At the rev-vdW-DF2//r2SCAN+rVV10 level, the reaction (O)2Zr(C5H5)(NMe2)* + H2O → (O)2Zr(C5H5)(OH)* + HNMe2 (co-reactant's ligand exchange; following O-H* + ZrCp(NMe2)3 → O-Zr(C5H5)(NMe2)2* + HNMe2 and then O-H* + O-Zr(C5H5)(NMe2)2* → (O)2Zr(C5H5)(NMe2)* + HNMe2; the grafted Zr is bonded to two O of the surface) on a-SiO2 (4.1 OH/nm²) (1.45 nm² cell) (remark: r2SCAN+rVV10 missed its lab check on barriers; a higher saddle may lie on the way; one patch of a glass that a learned potential made; the reference surface relaxed to a lower form) shows an intrinsic activation energy (adsorbed state to transition state) of 0.62 eV, a TS energy relative to isolated reactants of -0.05 eV, a reverse barrier from the adsorbed products of 0.88 eV and an overall activation energy (maximum energy increase from any state to any later state, including desorption) of 0.65 eV.

At the HSE06-D3(BJ)//r2SCAN+rVV10 level, the etch step (*Si)2SiCl2 + Br(g) → (*Si)SiBrCl2 + *Si• (Br• breaking the Si-Si back bond; once the site has reacted with 1 Cl2) on Si(100)-(2×1):Cl with one Cl on each dimer atom (1.18 nm² cell) (remark: this method missed its lab check on barriers; includes the strain of a crowded layer; semilocal DFT tends to lower or remove radicals' barriers; the path was followed in a higher electronic state) shows a barrier height measured from the adsorbed state of 0.19 eV and an energy barrier for the back reaction of 1.85 eV.

At the r2SCAN+rVV10 level, the reaction N-H* + TiF4 → N-TiF3* + HF (first ligand exchange) on β-Si3N4(0001) terminated with 6.0 NH2 and 6.0 NH groups per nm² (1.50 nm² cell) (remark: this method missed its lab check on barriers) shows an intrinsic activation energy (adsorbed state to transition state) of 1.42 eV, a TS energy relative to isolated reactants of 0.15 eV, a reverse barrier from the adsorbed products of 0.01 eV and an overall activation energy (maximum energy increase from any state to any later state, including desorption) of 1.70 eV.

At the rev-vdW-DF2//r2SCAN+rVV10 level, the etch step F2(g) → F (on a further Ge and a further Si) + F (on the site's neighbour Si), with the surface's Ge-Si parted (the first reaction of F2 near the Ge-Si back bond of (*Ge)(*Si)(*SiF)GeF) on Si0.5Ge0.5(100)-2×1 with one F saturating the dangling bond of each dimer atom (at a site with one Ge that starts bonded to F at 1.75, Si at 2.40, Si at 2.47 and Ge at 2.44 Å, 1.22 nm² cell) (remark: r2SCAN+rVV10 missed its lab check on barriers; another bond may react more easily; one random arrangement of the alloy; the saddle may be that of another motion) shows a barrier height ΔE‡ above the adsorbed pre-reaction complex of 0.05 eV, a TS energy relative to isolated reactants of -0.11 eV, an energy barrier for the reverse reaction of 6.28 eV and a largest energy rise from any state to a later one on the reaction profile (overall barrier) of 0.05 eV.

At the HSE06-D3(BJ)//r2SCAN+rVV10 level, the etch step (*Ge)(*GeH)2Ge(OH) + H2O(g) → (*Ge)(*GeH)Ge(OH)2 + *GeH2 (H2O breaking the Ge-Ge chain bond) on H-terminated Ge(110) (one H per surface Ge atom) (1.36 nm² cell) (remark: r2SCAN+rVV10 missed its lab check on barriers) shows a barrier height ΔE‡ above the adsorbed pre-reaction complex of 2.22 eV, a TS energy relative to isolated reactants of 1.88 eV and an energy barrier for the reverse reaction of 0.90 eV.

According to rev-vdW-DF2//r2SCAN+rVV10, the reaction O-H* + TiBr4 → O-TiBr3* + HBr (first ligand exchange) on hydroxylated α-Al2O3(0001), with 15.3 bridging OH per nm² (1.37 nm² cell) (remark: r2SCAN+rVV10 missed its lab check on barriers) has an intrinsic activation energy (adsorbed state to transition state) of 0.94 eV, a TS energy relative to isolated reactants of -0.21 eV, a reverse barrier (from the adsorbed state) of 1.18 eV and an overall activation energy (maximum energy increase from any state to any later state, including desorption) of 0.94 eV.